Computed values

Al$_2$As$_3$GaIn$_3$P$_3$ (Cm) was studied in PET-MAD-S 1.6 (machine-learned potential), where its energy of formation equals -0.5 eV per atom.
LaBiAl2O6 (R32) was studied in r2SCAN, where its energy of formation equals -2.9 eV per atom.
CrCuHfSe$_4$ (P2/m) (+1% uniaxial strain along [001]) was studied in PBEsol, where its lattice constant a equals 6.205 Å, its lattice constant b equals 3.667 Å, its lattice constant c equals 12.03 Å, its density equals 7.397 g/cm³, its mean distance to the nearest neighbour equals 2.535 Å and its shortest distance from Cu to its first shell of neighbours equals 2.479 Å.
Within WC, CInTi$_2$ (P6$_3$/mmc) is found to have a density of states within about 0.2 eV of the Fermi level of 0.309 states/eV per atom.
Within HSE06@PBE, a 2D slab of hafnium diselenide (HfSe$_2$) (+1.6% uniaxial strain in its plane, at right angles to a shortest lattice vector) is found to have a calculated smallest direct gap of 2.239 eV.
Within PBE, CaCrNbO$_6$Pb (F-43m) (remark: doubtful) is found to have a hole mass (harmonic mean over directions) of 2.500 m_e.
S$_3$Se$_5$Sn$_4$ (Cm) (+1% uniaxial strain along [100], other dimensions held) was studied in HSE06@PBE, where its calculated smallest direct gap equals 1.049 eV.
In experiments on Fe0.5Ni0.5 (alloy, Fm-3m), the ordered moment is 2.54 μB (single crystal, for Fe, 300 K, disordered, neutron scattering). Within LDA, NiFe (R-3m) is found to have a density of states within about 0.2 eV of the Fermi level of 1.028 states/eV per atom, a mean Fermi velocity of 3.365 10⁵ m/s, a spin polarisation near the Fermi level of -25.64 % and a largest spin moment on one atom of 2.263 μB.